Computed values

SOGGA predicts that a (001)-oriented surface of LaZrCu intermetallic in Cmcm, No. 63 (7.4 Å film) (remark: doubtful: it includes the strain energy of another functional's geometry) has an E_surf of 1.4 J/m^2.